Crystal  Symmetry  Theory  Result
HgTi2Br6  C2/m, #12  r2SCAN+U+rVV10 shifted to the HSE06 gap  RI (long-wavelength limit) 2.01; high-frequency relative permittivity 4.04; index of refraction at 589 nm 2.26; Δn(λ → ∞) 0.143; Δn at 589 nm 0.357; direct absorption onset at α = 1 μm⁻¹ 2.20 eV
Cs3SnF7  P4/mbm  r2SCAN shifted to the HSE06 gap  RI (long-wavelength limit) 1.49; high-frequency relative permittivity 2.21; index of refraction at 589 nm 1.50; Δn(λ → ∞) 0.004; Δn at 589 nm 0.004; V_d 83
K3Au3Sb2  R-3m, #166  r2SCAN+rVV10 shifted to the HSE06 gap  RI (long-wavelength limit) 3.23; high-frequency relative permittivity 10.4; index of refraction at 589 nm 4.48; Δn(λ → ∞) 0.027; Δn at 589 nm 0.497; direct absorption onset at α = 1 μm⁻¹ 1.43 eV
Rb5AuH4  C2/m  r2SCAN+rVV10 shifted to the HSE06 gap  RI (long-wavelength limit) 1.78; high-frequency relative permittivity 3.17; index of refraction at 589 nm 1.88; Δn(λ → ∞) 0.016; Δn at 589 nm 0.031; V_d 9.5
Ba2CePuO6  P21/c  r2SCAN shifted to the HSE06 gap  RI (long-wavelength limit) 2.06; high-frequency relative permittivity 4.26; index of refraction at 589 nm 2.13; Δn(λ → ∞) 0.039; Δn at 589 nm 0.047; V_d 18
RbCdP  P-6m2, #187  r2SCAN+rVV10 shifted to the HSE06 gap  RI (long-wavelength limit) 2.79; high-frequency relative permittivity 7.80; index of refraction at 589 nm 2.87; Δn(λ → ∞) 0.881; Δn at 589 nm 0.770; direct absorption onset at α = 1 μm⁻¹ 1.02 eV
Ba3Ti3O6(BO3)2  P-62m, #189  r2SCAN shifted to the HSE06 gap  RI (long-wavelength limit) 2.05; high-frequency relative permittivity 4.20; index of refraction at 589 nm 2.11; Δn(λ → ∞) 0.129; Δn at 589 nm 0.156; V_d 24
C12H28N6NiS2  P-1, #2  r2SCAN+rVV10 shifted to the HSE06 gap  RI (long-wavelength limit) 1.68; high-frequency relative permittivity 2.83; index of refraction at 589 nm 1.71; Δn(λ → ∞) 0.228; Δn at 589 nm 0.248; V_d 44
Li2PbThBr8  P-1, #2  r2SCAN shifted to the HSE06 gap + SOC  RI (long-wavelength limit) 1.92; high-frequency relative permittivity 3.70; index of refraction at 589 nm 1.99; Δn(λ → ∞) 0.088; Δn at 589 nm 0.107; V_d 20
ZnSe2O5  C2/c  r2SCAN shifted to the HSE06 gap  RI (long-wavelength limit) 1.96; high-frequency relative permittivity 3.85; index of refraction at 589 nm 2.01; Δn(λ → ∞) 0.236; Δn at 589 nm 0.266; V_d 28
C5H10CuO6  P2_1, #4  r2SCAN+rVV10 shifted to the HSE06 gap  RI (long-wavelength limit) 1.60; high-frequency relative permittivity 2.56; index of refraction at 589 nm 1.61; Δn(λ → ∞) 0.089; Δn at 589 nm 0.092; V_d 55
CsSiHTeSe  Cm, #8  r2SCAN+rVV10 shifted to the HSE06 gap  RI (long-wavelength limit) 2.20; high-frequency relative permittivity 4.84; index of refraction at 589 nm 2.48; Δn(λ → ∞) 0.355; Δn at 589 nm 0.831; direct absorption onset at α = 1 μm⁻¹ 2.08 eV
C13H9ClN2O2  P2_1, #4  r2SCAN+rVV10 shifted to the HSE06 gap  RI (long-wavelength limit) 2.02; high-frequency relative permittivity 4.07; index of refraction at 589 nm 2.21; Δn(λ → ∞) 0.774; Δn at 589 nm 1.064; V_d 4.9
CsTmZnS3  Cmcm, #63  r2SCAN+rVV10 shifted to the HSE06 gap  RI (long-wavelength limit) 2.16; high-frequency relative permittivity 4.68; index of refraction at 589 nm 2.24; Δn(λ → ∞) 0.095; Δn at 589 nm 0.113; V_d 19
Na2LiBiMg2O6  C2/m, #12  r2SCAN shifted to the HSE06 gap  RI (long-wavelength limit) 1.85; high-frequency relative permittivity 3.42; index of refraction at 589 nm 1.90; Δn(λ → ∞) 0.087; Δn at 589 nm 0.100; V_d 22
MgHgTe2  I-42d, #122  r2SCAN+rVV10 shifted to the HSE06 gap  RI (long-wavelength limit) 2.73; high-frequency relative permittivity 7.47; index of refraction at 589 nm 3.19; Δn(λ → ∞) 0.011; Δn at 589 nm 0.031; direct absorption onset at α = 1 μm⁻¹ 1.66 eV
C16H16N2OS  P-1, #2  r2SCAN+rVV10 shifted to the HSE06 gap  RI (long-wavelength limit) 1.84; high-frequency relative permittivity 3.40; index of refraction at 589 nm 1.92; Δn(λ → ∞) 0.418; Δn at 589 nm 0.496; V_d 15
K4La3PuO8  R-3m, #166  r2SCAN shifted to the HSE06 gap  RI (long-wavelength limit) 1.86; high-frequency relative permittivity 3.47; index of refraction at 589 nm 1.92; Δn(λ → ∞) 0.123; Δn at 589 nm 0.150; direct absorption onset at α = 1 μm⁻¹ 2.74 eV
C12H14N2O2  P-1, #2  r2SCAN+rVV10 shifted to the HSE06 gap  RI (long-wavelength limit) 1.87; high-frequency relative permittivity 3.50; index of refraction at 589 nm 1.98; Δn(λ → ∞) 0.610; Δn at 589 nm 0.810; direct absorption onset at α = 1 μm⁻¹ 2.92 eV
Ac2SnBr8  C2/m, #12  r2SCAN+rVV10 shifted to the HSE06 gap  RI (long-wavelength limit) 2.06; high-frequency relative permittivity 4.22; index of refraction at 589 nm 2.13; Δn(λ → ∞) 0.122; Δn at 589 nm 0.136; V_d 19
Na2CaBiH  P4/mmm, #123  r2SCAN shifted to the HSE06 gap + SOC  RI (long-wavelength limit) 2.86; high-frequency relative permittivity 8.20; index of refraction at 589 nm 3.45; Δn(λ → ∞) 0.329; Δn at 589 nm 0.270; direct absorption onset at α = 1 μm⁻¹ 1.46 eV
Cs2KSb2Cl9  P-3m1, #164  r2SCAN+rVV10 shifted to the HSE06 gap  RI (long-wavelength limit) 2.00; high-frequency relative permittivity 3.98; index of refraction at 589 nm 2.13; Δn(λ → ∞) 0.002; Δn at 589 nm 0.011; V_d 8.1
LiSrBiS3  P21/m  r2SCAN shifted to the HSE06 gap + SOC  RI (long-wavelength limit) 2.74; high-frequency relative permittivity 7.53; index of refraction at 589 nm 3.25; Δn(λ → ∞) 0.119; Δn at 589 nm 0.296; direct absorption onset at α = 1 μm⁻¹ 1.95 eV
Ba2EuTaO6  R-3, #148  r2SCAN shifted to the HSE06 gap  RI (long-wavelength limit) 1.94; high-frequency relative permittivity 3.76; index of refraction at 589 nm 1.97; Δn(λ → ∞) 0.005; Δn at 589 nm 0.003; V_d 36
CaTaO2N  P21/c  r2SCAN shifted to the HSE06 gap  RI (long-wavelength limit) 2.49; high-frequency relative permittivity 6.20; index of refraction at 589 nm 2.70; Δn(λ → ∞) 0.350; Δn at 589 nm 0.497; direct absorption onset at α = 1 μm⁻¹ 2.52 eV
(O2)BiF6  P-1, #2  r2SCAN+rVV10 shifted to the HSE06 gap  RI (long-wavelength limit) 1.74; high-frequency relative permittivity 3.03; index of refraction at 589 nm 1.83; Δn(λ → ∞) 0.326; Δn at 589 nm 0.438; V_d 9.5
Cd3PI2Br  Pm, #6  r2SCAN+rVV10 shifted to the HSE06 gap  RI (long-wavelength limit) 2.24; high-frequency relative permittivity 5.01; index of refraction at 589 nm 2.42; Δn(λ → ∞) 0.015; Δn at 589 nm 0.055; direct absorption onset at α = 1 μm⁻¹ 2.29 eV
FrCoAlF6  Imma, #74  r2SCAN+U shifted to the HSE06 gap  RI (long-wavelength limit) 1.50; high-frequency relative permittivity 2.25; index of refraction at 589 nm 1.51; Δn(λ → ∞) 0.009; Δn at 589 nm 0.010; V_d 91
KAgZnCl4  P21/m  r2SCAN+rVV10 shifted to the HSE06 gap  RI (long-wavelength limit) 1.75; high-frequency relative permittivity 3.05; index of refraction at 589 nm 1.77; Δn(λ → ∞) 0.037; Δn at 589 nm 0.038; V_d 43
LaRhZn4  F-43m, #216  r2SCAN shifted to the HSE06 gap  RI (long-wavelength limit) 5.36; high-frequency relative permittivity 28.8; index of refraction at 589 nm 5.31; direct absorption onset at α = 1 μm⁻¹ 0.97 eV; calculated offset of the absorption onset above the band gap 0.43 eV; direct absorption onset at α = 10 μm⁻¹ 1.13 eV
potassium tetrathiomolybdate(VI)  Pnma, #62  r2SCAN+rVV10 shifted to the HSE06 gap  RI (long-wavelength limit) 2.39; high-frequency relative permittivity 5.73; index of refraction at 589 nm 2.80; Δn(λ → ∞) 0.071; Δn at 589 nm 0.218; direct absorption onset at α = 1 μm⁻¹ 2.29 eV
BiMoF6  R-3, #148  r2SCAN+U shifted to the HSE06 gap  RI (long-wavelength limit) 1.69; high-frequency relative permittivity 2.85; index of refraction at 589 nm 1.72; Δn(λ → ∞) 0.023; Δn at 589 nm 0.025; V_d 28